When LiTlCl2 [Cmcm] (biaxial ε∥ = -1.5%, (010) plane) is calculated with PBEsol, the calculated band gap is 3.08 eV.
When RuAl2 [Fm-3m] is calculated with r²SCAN, the formation energy is -0.36 eV per atom.